Simulation summary

C12H18IN (P21); r2SCAN+rVV10; theoretical lowest direct bandgap including spin-orbit interaction 3.49 eV
orthorhombic CuS3SbSr (No. 55); r2SCAN; theoretical lowest direct bandgap including spin-orbit interaction 1.25 eV
monoclinic Br4InLiPb (No. 11); r2SCAN+rVV10; theoretical lowest direct bandgap including spin-orbit interaction 2.48 eV
RbTl2IF2 (P21/m); r2SCAN+rVV10; theoretical lowest direct bandgap including spin-orbit interaction 2.98 eV
rhombohedral Ir3LaSi7 (No. 167); r2SCAN; theoretical lowest direct bandgap including spin-orbit interaction 0.74 eV
orthorhombic Hg3Rb2Se4 (No. 72); r2SCAN+rVV10; theoretical lowest direct bandgap including spin-orbit interaction 1.62 eV
monoclinic NaO3PbRb (No. 15); r2SCAN; theoretical lowest direct bandgap including spin-orbit interaction 1.62 eV
rhombohedral Cs2N2Te (No. 166); r2SCAN+rVV10; theoretical lowest direct bandgap including spin-orbit interaction 1.56 eV
Cs2SiPo3 (C2/m); r2SCAN+rVV10; theoretical lowest direct bandgap including spin-orbit interaction 0.81 eV
rhombohedral Mg2O6WZn (No. 146); r2SCAN; theoretical lowest direct bandgap including spin-orbit interaction 3.38 eV
Rb3Ca2HgF9 (P-3m1); r2SCAN; theoretical lowest direct bandgap including spin-orbit interaction 4.27 eV
trigonal ordered PbBr1.5Cl0.5 (No. 156); r2SCAN+rVV10; theoretical lowest direct bandgap including spin-orbit interaction 2.39 eV